1. CpRh(η4-C4H6)/H2O thermal ALD process for Rh on Rh(111), doses: 10 Pa for 2 s then 100 Pa for 10 s, with 5 s purges: a mean-field microkinetic model on optB88-vdW//rev-vdW-DF2 (worse than guessing on published processes) (remark: this model missed its lab check; the precursor already loosens a ligand as it lands; the model has no sink for the precursor's carbon, so any that stays limits growth; no growth of Rh, with solid C favoured; that may be false, as this functional puts deposition too far uphill) net growth per cycle (GPC) of Rh at 200 °C 0.00 atoms/nm²